Within HSEsol, Sr2Ni2In5Sn in C2 (remark: doubtful) is found to have a ΔH$_{mix}$ relative to SrNiSn$_{3}$ (I4mm) and SrNiIn$_{3}$ (I4mm) of -15.51 meV/atom.